First-principles data

At the RPBE//r²SCAN+rVV10 level, the reaction Sn(OiPr)* + 3 F* → Sn vacancy + SnF3(OiPr)(g) at a top Sn atom (originally bonded to 5 O and 1 F) on fluorine-terminated rutile SnO2(110) at 9.3 F nm⁻² (1.29 nm² surface cell) (remark: not checked against measurements; a state may be metastable; sensitive to the slab's thickness) shows a desorption energy of the volatile etch product of 2.30 eV.

At the rev-vdW-DF2//r²SCAN+rVV10 level, the reaction Y(SCH3)3* + 3 H* (on O) → Y vacancy holding 3 H + Y(SCH3)3(g) at a top Y atom (originally bonded to 5 O) on clean bixbyite Y2O3(111) (1.94 nm² surface cell) (remark: not checked against measurements; a state may be metastable) shows a desorption energy of the volatile etch product of 6.58 eV.

According to ωB97M-V//r²SCAN+rVV10, the reaction Zn(CH3CN)* + 2 F* → Zn vacancy + ZnF2(CH3CN)(g) at a top Zn atom (originally bonded to 5 F) on ZnF2(110) (1.65 nm² cell) (remark: not checked against measurements) has a desorption energy of the volatile etch product of 4.46 eV.

According to rev-vdW-DF2//r²SCAN+rVV10, the reaction In(CH3COO)3* → In vacancy + In(CH3COO)3(g) at a top In atom (originally bonded to 3 O and 3 F) on fluorinated bixbyite In2O3(111), with 3.4 F per nm² (1.78 nm² cell) (remark: not checked against measurements; a state may be metastable) has a desorption energy of the volatile etch product of 4.29 eV.

According to HSE06-D3(BJ)//r²SCAN+rVV10, the reaction ZrBr4* → ZrBr4(g) at the added Zr atom (originally bonded to 6 F) on β-ZrF4(100) with one added ZrF4 unit (1.54 nm² cell) (remark: not checked against measurements; a state may be metastable) has a desorption energy of the volatile etch product of 1.34 eV.

At the rev-vdW-DF2//r²SCAN+rVV10 level, the reaction Al(NH2)3* → Al(NH2)3(g) at the added Al atom (originally bonded to 5 F) on defective α-AlF3(01-12) surface with one AlF3 added as an ad-unit (1.92 nm² surface cell) (remark: not checked against measurements) shows a desorption energy of the volatile etch product of 4.56 eV.

According to RPBE//r²SCAN+rVV10, the reaction Ba(OCH3)2* → Ba vacancy + Ba(OCH3)2(g) at a top Ba atom (originally bonded to 7 F) on BaF2 (111) (1.48 nm² surface cell) (remark: not checked against measurements) has a desorption energy of the volatile etch product of 3.73 eV.

According to r²SCAN+rVV10, the reaction CuCl(PMe3)2* + H* (on O) → Cu vacancy holding 1 H + CuCl(PMe3)2(g) at a top Cu atom (originally bonded to 1 O) on clean Cu2O(111) (1.24 nm² surface cell) (remark: not checked against measurements; a state may be metastable; its electronic state is in doubt) has a desorption energy of the volatile etch product of 3.25 eV.

According to RPBE//r²SCAN+rVV10, the reaction Cu(PMe3)2* + Cl* → Cu vacancy + CuCl(PMe3)2(g) at a top Cu atom (originally bonded to 3 Cl) on CuCl (110) (1.60 nm² surface cell) (remark: not checked against measurements; a state may be metastable; the whole slab distorted, so it may not be the real surface) has a desorption energy of the volatile etch product of -0.11 eV.

According to r²SCAN+rVV10, the reaction Zr(SCH3)4* → Zr vacancy + Zr(SCH3)4(g) at a top Zr atom (originally bonded to 6 F; already out on the surface, 6.4 Å from its lattice site) on fluorinated monoclinic ZrO2(-111), with 18.0 F per nm² (in a rebuilt form of the surface, 1.33 nm² cell) (remark: not checked against measurements; a state may be metastable; includes a rearrangement of the surface; the surface has many rebuilt forms, and lower ones may exist; the surface is metastable, as it has a lower form) has a desorption energy of the volatile etch product of 3.69 eV.

According to ωB97M-V//r²SCAN+rVV10, the reaction Sc(OiPr)* + 2 F* → Sc vacancy + ScF2(OiPr)(g) at a top Sc atom (originally bonded to 5 F) on ScF3(100) at its fivefold site (1.62 nm² cell) (remark: not checked against measurements; includes a rearrangement of the surface; the vacancy's form may be peculiar to r2SCAN+rVV10) has a desorption energy of the volatile etch product of 5.70 eV.

According to rev-vdW-DF2//r²SCAN+rVV10, the reaction Al(OCH3)3* + 3 H* (on O) → Al vacancy holding 3 H + Al(OCH3)3(g) at a top Al atom (originally bonded to 3 O) on bare alpha-Al2O3(0001) (1.37 nm² surface cell) (remark: not checked against measurements) has a desorption energy of the volatile etch product of 6.69 eV.

According to rev-vdW-DF2//r²SCAN+rVV10, the reaction Zr(THF)2* + 4 F* → ZrF4(THF)2(g) at the added Zr atom (originally bonded to 6 F) on β-ZrF4(100) with one added ZrF4 unit (1.54 nm² surface cell) (remark: not checked against measurements; a state may be metastable) has a desorption energy of the volatile etch product of 2.18 eV.